Calculated properties

With DFT (r2SCAN), we obtain for Sc3OsC4 (Immm) (remark: not checked against measurements; the lattice has imaginary phonons at 295 K in one or more functionals) a S_F, summed over both spins of 17.1 Å⁻², an average carrier speed at the Fermi level of 4.62 ×10⁵ m/s and an electronic density of states at the Fermi energy, N(E_F) of 0.280 states/(eV atom).
Calculations on LaCu2Si2 (I4/mmm) with DFT (PBEsol) (remark: not checked against measurements) yield a S_F, summed over both spins of 20.2 Å⁻², an average carrier speed at the Fermi level of 7.56 ×10⁵ m/s and an electronic density of states at the Fermi energy, N(E_F) of 0.292 states/(eV atom).
Calculations on Cu2Lu (Imma, no. 74) with DFT (r2SCAN) (remark: not checked against measurements) yield a S_F, summed over both spins of 26.2 Å⁻², an average carrier speed at the Fermi level of 6.05 ×10⁵ m/s and an electronic density of states at the Fermi energy, N(E_F) of 0.513 states/(eV atom).